Calculated properties

At the GGA-PBE level, Ruddlesden-Popper Sr2HfO4 (space group No. 139) shows a formation energy from the elements of -3.2 eV atom⁻¹.

At the r²SCAN level, a freestanding sheet of PtZrTiS6 (+3% biaxial strain in its plane) shows a mean nearest-neighbour distance of 2.446 Å, a thickness excluding van der Waals radii of 2.737 Å, a shortest S nearest-neighbour distance of 2.424 Å and a longest S bond length in the first coordination shell of 2.587 Å.

According to GGA-PBEsol, orthorhombic TiMnGa2 (space group No. 65) (+2.25% biaxial strain in the (001) plane, other dimensions held) has a near-Fermi-level density of states (DOS, window half-width ≈ 0.2 eV) of 0.701 states/eV per atom, a spin polarisation of the electronic states near the Fermi level of 6.86 %, a highest spin magnetic moment among all atomic sites of 2.709 μB and an average in-plane stress (σ_xx + σ_yy)/2 (tensile > 0) of 5.331 GPa.

At the PBEsol+SOC level, Zr2AlN MAX phase shows a calculated E_g of 0.0 eV.

According to PBE+D3(BJ), trigonal MgCdZn2O4 (space group No. 156) has an electron effective mass m* of 0.17 m_0.

At the r²SCAN level, tetragonal Ga3AlAs4 (space group No. 115) shows a formation energy from the elements of -0.5 eV atom⁻¹.

At the PET-OMat-S (machine-learned potential) level, LiNbMoO6 (space group R3) shows a minimum optical phonon frequency ω_min at the Γ point (imaginary modes negative) of 123.5 cm^-1.

According to PET-OMat-S (machine-learned potential), cubic Ba2FeTeO6 (space group No. 225) has a longitudinal sound speed in the polycrystalline material of 4.901 km s⁻¹, a transverse elastic wave velocity in the polycrystal of 2.269 km s⁻¹ and a Debye temperature (elastic) of 313.9 K.

At the GGA-PBE level, NiV2S4 (space group C2/m) shows a unit-cell parameter a of 12.20 Å, a b of 3.228 Å, a cell parameter along the c axis of 5.853 Å, a mass per unit volume of 4.627 g/cc, a mean nearest-neighbour distance of 2.331 Å and an interaxial angle β in the conventional cell of 115.9 °.

At the GGA-PBEsol level, monoclinic WMoO6 (space group No. 4) (+1.12% shear strain between [100] and [010]) (remark: doubtful) shows a longest O bond length in the first coordination shell of 1.912 Å.

At the r²SCAN level, fcc Co shows a compression modulus of 208 GPa. In experiments on Co (Fm-3m), the bulk modulus is 187 GPa (fcc).

At the r²SCAN level, orthorhombic WRuO4 (space group No. 65) (remark: doubtful: it includes the strain energy of another functional's geometry) shows a formation energy from the elements of -1.7 eV atom⁻¹.

At the r²SCAN level, trigonal W2MoCrN4 (space group No. 164) (remark: doubtful) shows a formation energy from the elements of -0.4 eV atom⁻¹.

At the r²SCAN level, hexagonal GaSc5N6 (space group No. 187) (-1.5% uniaxial strain along [0001]) shows a calculated minimum direct band gap of 2.055 eV.

At the r2SCAN+D3(BJ) level, HgBr (space group I4/mmm) (+1.6% uniaxial strain along [100], other dimensions held) shows an E_strain of 0.383 meV per atom and a uniaxial stress (tension positive) of 0.304 GPa.

According to GGA-PBEsol, rhombohedral Ge3Si2 (space group No. 166) has a unit-cell parameter a of 3.937 Å, a cell parameter along the c axis of 48.20 Å, a mass per unit volume of 4.221 g/cc, a mean nearest-neighbour distance of 2.402 Å, a shortest Si nearest-neighbour distance of 2.390 Å and a longest Si bond length in the first coordination shell of 2.407 Å.